First-principles data

With r2SCAN+rVV10, we obtain for SrAuSb (P63/mmc) a Sb NQCC (absolute value) of 302 MHz and a highest-frequency Sb NQR line of 90.7 MHz.

Calculations on LaRu2GeP (I4mm) with r2SCAN yield a Ru NQCC (absolute value) of 28.3 MHz, a highest-frequency Ru NQR line of 7.93 MHz, a germanium electric field gradient (V_zz) of 8.21 ×10²¹ V/m², an asymmetry parameter η of the Ge EFG tensor of 0.00, a Ge NQCC (absolute value) of 38.9 MHz and a highest-frequency Ge NQR line of 6.49 MHz.

Calculations on NbFeRuZn (I-4m2) with r2SCAN yield a Zn NQCC (absolute value) of 0.261 MHz and a highest-frequency Zn NQR line of 0.078 MHz.

With r2SCAN, we obtain for ScRuSi2 (Pnma) a Ru NQCC (absolute value) of 44.8 MHz and a highest-frequency Ru NQR line of 13.4 MHz.

With r2SCAN, we obtain for Ti2VZnC (P4/mmm) a V NQCC (absolute value) of 16.4 MHz, a highest-frequency V NQR line of 3.51 MHz, a zinc electric field gradient (V_zz) of 0.55 ×10²¹ V/m², an asymmetry parameter η of the Zn EFG tensor of 0.48, a Zn NQCC (absolute value) of 1.62 MHz and a highest-frequency Zn NQR line of 0.467 MHz.

Calculations on BaCaFe4O7 (Cc) with r2SCAN+U yield a Ca NQCC (absolute value) of 1.61 MHz and a highest-frequency Ca NQR line of 0.337 MHz.

With r2SCAN, we obtain for SrNiIn2 (Cmcm) a Ni NQCC (absolute value) of 2.45 MHz and a highest-frequency Ni NQR line of 1.28 MHz.

With r2SCAN+rVV10, we obtain for C32H28Br2N8O2 (P-1) a Br NQCC (absolute value) of 546 MHz and a highest-frequency Br NQR line of 274 MHz.

With r2SCAN+rVV10, we obtain for C40H24N2Ni2O10 (P-1) a Ni NQCC (absolute value) of 27.8 MHz and a highest-frequency Ni NQR line of 13.9 MHz.

Calculations on BaCoP (Cmce) with r2SCAN yield a Co NQCC (absolute value) of 93.4 MHz, a highest-frequency Co NQR line of 19.5 MHz, a phosphorus electric field gradient (V_zz) of 4.60 ×10²¹ V/m² and an asymmetry parameter η of the P EFG tensor of 0.95.

With r2SCAN+rVV10, we obtain for CaLaN (P4/nmm) a La NQCC (absolute value) of 71.2 MHz, a highest-frequency La NQR line of 15.2 MHz, a nitrogen electric field gradient (V_zz) of 0.12 ×10²¹ V/m², an asymmetry parameter η of the N EFG tensor of 0.00, a N NQCC (absolute value) of 0.059 MHz and a highest-frequency N NQR line of 0.044 MHz.

With r2SCAN, we obtain for Y3CoZn (P-1) a Zn NQCC (absolute value) of 8.00 MHz and a highest-frequency Zn NQR line of 2.25 MHz.

Calculations on Rb2CuCoF6 (Cmmm) with r2SCAN+U yield a Cu NQCC (absolute value) of 109 MHz, a highest-frequency Cu NQR line of 59.0 MHz, a cobalt electric field gradient (V_zz) of 8.51 ×10²¹ V/m², an asymmetry parameter η of the Co EFG tensor of 0.72, a Co NQCC (absolute value) of 86.5 MHz and a highest-frequency Co NQR line of 17.5 MHz.

With r2SCAN, we obtain for Ca3CuIn3Ge2 (P-62m) a Cu NQCC (absolute value) of 3.99 MHz, a highest-frequency Cu NQR line of 1.99 MHz, an indium electric field gradient (V_zz) of -8.06 ×10²¹ V/m², an asymmetry parameter η of the In EFG tensor of 0.11, an In NQCC (absolute value) of 151 MHz and a highest-frequency In NQR line of 25.1 MHz.

Calculations on La2Ag3ZnIn4 (P-4m2) with r2SCAN yield a Zn NQCC (absolute value) of 7.08 MHz and a highest-frequency Zn NQR line of 2.12 MHz.

Calculations on NASICON sodium titanium phosphate with r2SCAN yield a Ti NQCC (absolute value) of 0.035 MHz, a highest-frequency Ti NQR line of 0.008 MHz, a phosphorus electric field gradient (V_zz) of 0.95 ×10²¹ V/m² and an asymmetry parameter η of the P EFG tensor of 0.24.